Computed values

Q: What does PBEsol give for V5WFe4 [P4/mmm]?
A: The cell volume per atom is 12.0 Å3/atom.

Q: What does r2SCAN+D3(BJ)-ATM give for C8H6O2 [P21/c]?
A: The cell volume per atom is 10.0 Å3/atom.

Q: What does r2SCAN+rVV10 give for CSe2 [Pbcn]?
A: The cell volume per atom is 29.0 Å3/atom.

Q: What does r2SCAN give for Ta3NbRu3Co [Amm2]?
A: The cell volume per atom is 15.4 Å3/atom.

Q: What does r2SCAN+D4 give for ordered GaSe0.625S0.375 [P3m1]?
A: The cell volume per atom is 23.5 Å3/atom.

Q: What does LDA give for ordered In0.25Al0.75P0.75Sb0.25 [Pmm2]?
A: The cell volume per atom is 23.1 Å3/atom.

Task: estimate the r2SCAN+SOC result for Zr2GaB [R-3m] (+1% biaxial strain in the (11-20) plane).
Answer: cell volume per atom 17.9 Å3/atom

Task: estimate the PBEsol result for CaMn2Sb2 [P-3m1] ((0001) in-plane biaxial strain of +3%) (remark: not the ground state).
Answer: cell volume per atom 23.6 Å3/atom

Task: estimate the PET-OMat-S (machine-learned potential) result for CoAu5In2Bi2 [P3m1] (at p = 2 GPa).
Answer: cell volume per atom 21.8 Å3/atom

Q: What does PET-OMat-S (machine-learned potential) give for Ge3SeTe2 [Pmmn] ([100] axis strained uniaxially by -1.2%)?
A: The cell volume per atom is 26.3 Å3/atom.

Task: estimate the HSEsol result for ordered Ba0.5Sr0.5Cd [R3m].
Answer: cell volume per atom 41.3 Å3/atom

Q: What does r2SCAN give for PbZn5Se4Te2 [P3m1]?
A: The cell volume per atom is 27.0 Å3/atom.